Q: What does hybrid DFT (HSE06) give for the magnesium-lanthanum pair (MgHf–LaHf) in ferroelectric orthorhombic HfO2 (remark: the host may rearrange around La_Hf–Mg_Hf(+2); another spin is within 0.1 eV)?
A: The net spin moment (charge +2) is 3 μB.

Q: What does hybrid DFT (HSE06) give for the carbon-boron pair (CN–BAl) in wurtzite AlN (remark: B_Al–C_N(+3) has rearranged away from the named sites)?
A: The net spin moment (charge +3) is 0 μB.

Q: What does hybrid DFT (HSE06) give for the sulfur-carbon pair (SO–CO) in quartz (SiO2) (P3221)?
A: The net spin moment (charge +1) is 1 μB and the net spin moment (charge 0) is 0 μB.

Q: What does hybrid DFT (HSE06) give for the silicon-nitrogen pair (SiC–NC) in 4H-SiC (P63mc)?
A: The net spin moment (charge +1) is 0 μB and the net spin moment (charge -1) is 0 μB.

Q: What does hybrid DFT (HSE06) give for Al on Zr's site next to Si on Zr's site in monoclinic ZrO2 (P21/c)?
A: The net spin moment (charge 0) is 1 μB and the net spin moment (charge -1) is 0 μB.

Task: estimate the hybrid DFT (HSE06) result for Ge on Ga's site next to a vacancy of N in wurtzite GaN (P63mc).
Answer: net spin moment (charge +2) 0 μB, net spin moment (charge +1) 1 μB and net spin moment (charge 0) 0 μB

Q: What does hybrid DFT (HSE06) give for a phosphorus-vacancy complex (VSi–PSi) in c-Si?
A: The net spin moment (charge +1) is 0 μB and the net spin moment (charge 0) is 1 μB.

Q: What does hybrid DFT (HSE06) give for Zn on Al's site next to interstitial H in alpha-Al2O3 (R-3c)?
A: The net spin moment (charge +2) is 2 μB, the net spin moment (charge +1) is 1 μB, the net spin moment (charge 0) is 0 μB and the net spin moment (charge -2) is 0 μB.